Computed values

Crystal, Symmetry, Functional, Result, observed
Y₄Zr₃O₁₂, #12, r²SCAN, density 5.36 g/cm³; energy above competing phases 100 meV/atom; cohesive energy 7.29 eV/atom, -
NiGeS, P213, r2SCAN+rVV10, density 6.17 g/cm³; energy above competing phases 20 meV/atom; cohesive energy 4.44 eV/atom, -
Ca₅Al₆O₁₄, #36, r²SCAN, density 3.06 g/cm³; energy above competing phases 0 meV/atom; cohesive energy 6.18 eV/atom, "density = 3067 kg/m³, or 3.067 g/cm³ (X-ray density)"
Cu3GaS4, P-43m, r²SCAN, density 4.50 g/cm³; energy above competing phases 1 meV/atom; cohesive energy 3.80 eV/atom; states at Fermi level 0.73 per eV per atom, -
rutile-type ReO₂, -, r²SCAN, density 11.14 g/cm³; energy above competing phases 141 meV/atom; cohesive energy 5.84 eV/atom; states at Fermi level 0.33 per eV per atom, ReO2 (phase not stated): density = 11.4 g/cm³ (orthorhombic)
LaGeTaO6, P312, r²SCAN, density 6.80 g/cm³; energy above competing phases 37 meV/atom; cohesive energy 6.56 eV/atom, -
HfSnO4, P21212, r²SCAN, density 8.29 g/cm³; energy above competing phases 37 meV/atom; cohesive energy 6.30 eV/atom, -
Cr₂F₅, #15, r2SCAN+U, density 3.70 g/cm³; energy above competing phases 10 meV/atom, -